DFT results

monoclinic Cd5Zn5S8Se2 [Cm, No. 8] by r²SCAN → a 28.94 Å, b lattice parameter 3.987 Å, lattice parameter c 8.033 Å
monoclinic Sc2SbSe [C2/m, No. 12] by DFT-LDA → volume per atom 21.4 Å³/atom